[DFT-LDA] indium gallium arsenide (In2GaAs3) (space group I-4m2, #119), (100) face, 8.3 Å thin film: ionization potential = 5.0 eV
[LAK] ordered PbZr0.5Ti0.5O3 (space group P4mm, #99): theoretical largest energy gap near the Fermi level = 2.344 eV, theoretical E_gap (HOMO-LUMO) = 2.344 eV
[HSE06@PBE] zinc-blende BeS (110) surface (space group F-43m, #216), 10.3 Å thin film: theoretical energy band gap = 3.9 eV [experiment: bulk BeS (F-43m): band gap = 5.5 eV]
[optB88-vdW] AlBN2 (010) surface (space group Cm, #8), 5.3 Å thin film: ionization potential = 5.2 eV